Q: What does HSE06 give for Ti at an interstitial site (Ti_i) in alpha-GaN (charge +3, spin 1/2, about Cs symmetry, nucleus: Ga with 4 N at 1.83 to 2.21 Å, 1 Ti at 2.46 Å and 3 Ga at 2.63 to 2.72 Å, 2.46 Å from the atom with the most spin) (remark: the isotropic part lacks core polarization)?
A: The ⁶⁹Ga isotropic hyperfine coupling is -36.2 MHz and the dipolar hyperfine coupling T(⁶⁹Ga) (A∥ = A_iso + 2T) is 11.9 MHz.